Computed values

BaCuScSe₃ in #63, calculated at 300 K
functional: r2SCAN
lattice thermal conductivity within one 100 nm grain (a): 2.6 W/(m K)
lattice thermal conductivity within one 100 nm grain (b): 1.1 W/(m K)
lattice thermal conductivity within one 100 nm grain (c): 1.6 W/(m K)